Calculated properties

r2SCAN meta-GGA predicts that a neutral Al-on-Rh antisite in Hf2RhAl3 (R-3m) (24-atom cell, from the pure elements) has an E$_{form}$ of 1.40 eV. DFT (PBEsol) gives neutral V$_\text{Sn}$ in monoclinic Cu$_2$SnS$_2$Se (Cm) (relative to the pure elements, supercell of 36 atoms) an E$_{form}$ of 1.85 eV. vdW-DF-C09 gives a neutral Pt vacancy in PtCu6Zn (P4/mmm) (32-atom cell, from the pure elements) (remark: doubtful: it includes the strain energy of another functional's geometry) an E$_{form}$ of 2.46 eV. PET-OMat-S (machine-learned potential) predicts that neutral V$_\text{Pd}$ in rhombohedral Pd$_2$Se$_3$ (R$\bar{3}$c) (30-atom host supercell, Se-rich regime) has an E$_{form}$ of 0.63 eV. DFT (PBEsol) predicts that a neutral Si vacancy in Zr2PdSi2 (Immm) (35-atom cell, from the pure elements) has an E$_{form}$ of 3.04 eV. r2SCAN meta-GGA gives neutral V$_\text{W}$ (site 2 of 2) in monoclinic WTi$_2$SiC$_4$ (Pm) (relative to the pure elements, supercell of 32 atoms) an E$_{form}$ of 3.25 eV. r2SCAN+D3(BJ) predicts that neutral V$_\text{N}$ in tetragonal Al$_3$BN$_2$P$_2$ (P$\bar{4}$m2) (relative to the pure elements, supercell of 64 atoms) has an E$_{form}$ of 5.61 eV. r2SCAN meta-GGA predicts that neutral Sc$_\text{P}$ (site 2 of 2) in monoclinic Sc$_5$ZrP$_6$ (C2/m) (relative to the pure elements, supercell of 36 atoms) has an E$_{form}$ of 5.84 eV. MS0 gives neutral V$_\text{Se}$ in rhombohedral Y$_4$TeSe$_2$ (R$\bar{3}$m) (relative to the pure elements, supercell of 28 atoms) (remark: doubtful: it includes the strain energy of another functional's geometry) an E$_{form}$ of 4.18 eV. DFT-LDA predicts that a neutral O vacancy (next to 2 Ga and 2 Mg) in Mg2Ga3AlO8 (C2/m) (28-atom cell, from the pure elements) (remark: doubtful: it includes the strain energy of another functional's geometry) has an E$_{form}$ of 5.43 eV. DFT (PBEsol) predicts that neutral Ga$_\text{Zn}$ in trigonal ZnGa$_2$GeO$_6$ (P$\bar{3}$m1) (relative to the pure elements, supercell of 40 atoms) has an E$_{form}$ of -1.24 eV. PET-OMat-S (machine-learned potential) predicts that neutral V$_\text{Cu}$ (next to 10 Cu and 2 P) in cubic Cu$_7$P (Fm$\bar{3}$m) (32-atom host supercell, P-rich regime) has an E$_{form}$ of 0.57 eV. HSE06 hybrid DFT predicts that a neutral Ni vacancy in LaNiGe (P63/mmc) (24-atom cell, from the pure elements) (remark: doubtful: it includes the strain energy of another functional's geometry) has an E$_{form}$ of 0.90 eV. r2SCAN meta-GGA predicts that neutral V$_\text{Cd}$ (site 2 of 2) in hexagonal Cd$_2$HgS$_3$ (P6$_3$mc) (relative to the pure elements, supercell of 36 atoms) has an E$_{form}$ of 4.37 eV. r2SCAN meta-GGA gives neutral V$_\text{Br}$ (site 2 of 2) in monoclinic TiBr$_2$ (C2/m) (36-atom host supercell, Ti-rich regime) (remark: doubtful: it includes the strain energy of another functional's geometry) an E$_{form}$ of 0.67 eV. HSE06 hybrid DFT predicts that neutral V$_\text{Te}$ (8-fold site) in tetragonal PuTe$_2$ (P4/nmm) (24-atom host supercell, Te-rich regime) (remark: doubtful: it includes the strain energy of another functional's geometry) has an E$_{form}$ of 0.26 eV.